Simulation summary

PBEsol gives MoNbS8W2 (space group P-6m2, #187) (remark: doubtful) a near-Fermi-level density of states (DOS, window half-width ≈ 0.4 eV) of 0.186 states/eV per atom. MS2 gives CN3Nb4 (space group P3m1, #156) a near-Fermi-level density of states (DOS, window half-width ≈ 0.4 eV) of 0.407 states/eV per atom. In experiments on MgY (Pm-3m), the shear modulus is 26.8 GPa (Voigt average from measured stiffnesses), the C11 is 53.3 GPa, the C12 is 36.4 GPa and the C44 is 39 GPa. PBEsol gives B2 MgY (starting from the Pmma phase) a near-Fermi-level density of states (DOS, window half-width ≈ 0.4 eV) of 1.046 states/eV per atom, a G_H of 22.38 GPa, a Hill-averaged Young's modulus of 57.25 GPa, an elastic tensor component C11 of 55.09 GPa, an elastic tensor component C12 of 37.02 GPa and an elastic tensor component C44 of 40.21 GPa. PBE predicts that HfMnSi (space group Cmcm, #63) has a near-Fermi-level density of states (DOS, window half-width ≈ 0.4 eV) of 0.653 states/eV per atom, a spin polarisation in the vicinity of the Fermi level of -4.83 % and a maximum local spin moment of 1.380 μ_B. PBEsol gives Ga2NV3 (space group P4132, #213) a near-Fermi-level density of states (DOS, window half-width ≈ 0.4 eV) of 0.631 states/eV per atom. RPBE predicts that MgZn13 (space group Fm-3c, #226) has a near-Fermi-level density of states (DOS, window half-width ≈ 0.4 eV) of 0.161 states/eV per atom. LDA gives Si8V3Zr (space group C222, #21) (with the lattice vectors of ZrTi3Si8) a near-Fermi-level density of states (DOS, window half-width ≈ 0.4 eV) of 0.470 states/eV per atom. rev-vdW-DF2 gives ordered SnS0.75SeTe0.25 (space group P3m1, #156) (under uniaxial strain of -3% in the [0001] direction) a near-Fermi-level density of states (DOS, window half-width ≈ 0.4 eV) of 0.192 states/eV per atom, an E_strain of 2.220 meV atom⁻¹ and a σ (uniaxial, tension positive) of -0.938 GPa.